| Crystal | Symmetry | Case | Functional | Migration energy for vacancy-mediated K diffusion along the most favorable pathway [eV] |
|---|---|---|---|---|
| LaK2Sb3O10 | P23 | ion: K, by: vacancy, directions: 1 | r2SCAN (on a learned potential's structures, which DFT didn't relax again where its forces were small, with any size correction from that potential's own relaxations) | 6.38 |